Simulation summary

[r2SCAN] amorphous InGaZnO4 (cooled at 3 K/ps), O atom (bonded to 3 In and 1 Zn; 3.43 Å from the defect) at interstitial H (charge -1; as a hydroxyl; nearest metals Zn at 2.5 Å, Ga at 2.7 Å, Ga at 2.8 Å, Zn at 2.8 Å and In at 2.9 Å) (remark: not checked against measurements; a learned potential made the glass; metals trap two of the electrons, and in HSE06 such forms are almost never as stable as charge +1; without the cell's charged background, about 0.2 eV higher per unit of positive charge; with the core hole its sign may differ): initial-state chemical shift of the O 1s binding energy from its mean in the defect-free film = -0.01 eV, initial-state O 1s core-level binding energy shift relative to the same atom in the defect-free structure = -0.29 eV